DFT results

the study of doping limits (r2SCAN+rVV10, against HSE06's band edges) gives CsLuS₂ (R3̄m) a p-type doping limit above the valence-band top of -0.36 eV and a n-type doping limit below the conduction-band bottom of -0.78 eV. the study of doping limits (r2SCAN+rVV10, against HSE06's band edges) predicts that K₃Cu₃Se₂S (Cmcm) has a p-type doping limit above the valence-band top of -1.40 eV and a n-type doping limit below the conduction-band bottom of 1.02 eV. the study of doping limits (r2SCAN, against HSE06's band edges) predicts that CsY₂CuS₄ (Cmcm) has a p-type doping limit above the valence-band top of -0.38 eV and a n-type doping limit below the conduction-band bottom of 0.25 eV. the study of doping limits (r2SCAN, against HSE06's band edges) predicts that Ba3BN3 (P4/mmm) has a p-type doping limit above the valence-band top of 0.47 eV and a n-type doping limit below the conduction-band bottom of -0.14 eV. the study of doping limits (r2SCAN+rVV10, against HSE06's band edges) predicts that Ba2TeSe (R-3m) has a p-type doping limit above the valence-band top of -0.44 eV, a n-type doping limit below the conduction-band bottom of -1.65 eV and a higher doping limit of -0.44 eV. the study of doping limits (r2SCAN+rVV10, against HSE06's band edges) predicts that Ca₁₁Te₉Br₄ (C2/m) has a p-type doping limit above the valence-band top of 0.48 eV, a n-type doping limit below the conduction-band bottom of -0.71 eV and a higher doping limit of 0.48 eV. the study of doping limits (r2SCAN, against HSE06's band edges) gives Cs₂ZnO₂ (I4/mmm) a p-type doping limit above the valence-band top of 0.57 eV and a n-type doping limit below the conduction-band bottom of -0.19 eV. the study of doping limits (r2SCAN, against HSE06's band edges) predicts that Cu₃Ta₇O₁₉ (P6₃/m) has a p-type doping limit above the valence-band top of 0.04 eV. the study of doping limits (r2SCAN+rVV10, against HSE06's band edges) predicts that Zn₃PI₃ (Pm) has a p-type doping limit above the valence-band top of 0.57 eV, a n-type doping limit below the conduction-band bottom of 0.56 eV and a lower doping limit of 0.56 eV. the study of doping limits (r2SCAN+rVV10, against HSE06's band edges) gives BaY₂Te₄ (Pnma) a p-type doping limit above the valence-band top of -0.68 eV and a n-type doping limit below the conduction-band bottom of -0.86 eV. the study of doping limits (r2SCAN+rVV10, against HSE06's band edges) gives BaYInTe₄ (Pnma) a p-type doping limit above the valence-band top of 0.12 eV and a n-type doping limit below the conduction-band bottom of -0.22 eV. the study of doping limits (r2SCAN+rVV10, against HSE06's band edges) predicts that KCuTe (P-6m2) has a p-type doping limit above the valence-band top of -1.29 eV and a n-type doping limit below the conduction-band bottom of 1.16 eV. the study of doping limits (r2SCAN+rVV10, against HSE06's band edges) gives Zn₅TeSe₄ (R3m) a p-type doping limit above the valence-band top of -0.92 eV and a n-type doping limit below the conduction-band bottom of -0.07 eV. the study of doping limits (r2SCAN, against HSE06's band edges) predicts that LaScSe₃ (Pnma) has a p-type doping limit above the valence-band top of -0.31 eV, a n-type doping limit below the conduction-band bottom of -0.05 eV and a higher doping limit of -0.05 eV. the study of doping limits (r2SCAN+rVV10, against HSE06's band edges) predicts that BeTe (F-43m) has a p-type doping limit above the valence-band top of -1.01 eV and a n-type doping limit below the conduction-band bottom of 0.61 eV. the study of doping limits (r2SCAN+rVV10, against HSE06's band edges) predicts that KScTe2 (R-3m) has a p-type doping limit above the valence-band top of -0.86 eV and a n-type doping limit below the conduction-band bottom of -0.73 eV. the study of doping limits (r2SCAN+rVV10, against HSE06's band edges) gives Cu₃PSe₂S₂ (Pmn2₁) a p-type doping limit above the valence-band top of -1.15 eV and a n-type doping limit below the conduction-band bottom of 1.07 eV. the study of doping limits (r2SCAN, against HSE06's band edges) gives RbYZnSe₃ (Cmcm) a p-type doping limit above the valence-band top of -0.13 eV and a n-type doping limit below the conduction-band bottom of 0.61 eV. the study of doping limits (r2SCAN+rVV10, against HSE06's band edges) gives RbLuS2 (R-3m) a p-type doping limit above the valence-band top of -0.40 eV and a n-type doping limit below the conduction-band bottom of -0.65 eV. the study of doping limits (r2SCAN, against HSE06's band edges) gives AgTaO₃ (R3̄c) a p-type doping limit above the valence-band top of 1.00 eV and a n-type doping limit below the conduction-band bottom of 1.72 eV. the study of doping limits (r2SCAN+rVV10, against HSE06's band edges) predicts that LaCuS₂ (R3̄m) has a p-type doping limit above the valence-band top of 1.22 eV and a n-type doping limit below the conduction-band bottom of 1.61 eV.